Task: estimate the harmonic transition-state theory on optB88-vdW//rev-vdW-DF2 result for the surface reaction Al(CH3)2(ads) + MoF5(ads) → Al(CH3)2F(ads) + MoF4(ads) on Mo(110) (remark: the same calculation in rev-vdW-DF2 missed its lab check on barriers; a pose with a barely broken bond is lower; only an estimate, as no saddle converged).
Answer: log10 of the site-normalized backward rate constant in s⁻¹ at unit coverages, 300 °C 4.0

Task: estimate the harmonic transition-state theory on optB88-vdW//rev-vdW-DF2 result for the dissociation step CCHC(ad) → CHC(ad) + C(ad) on a C54-TiSi2(131) slab terminated by Si and Ti atoms (lattice constants a < b < c) (remark: the same calculation in rev-vdW-DF2 missed its lab check on barriers; the surface itself rearranges; the barrier may be too low, as DFT didn't follow the whole path).
Answer: log10 of the site-normalized backward rate constant in s⁻¹ at unit coverages, 300 °C 4.8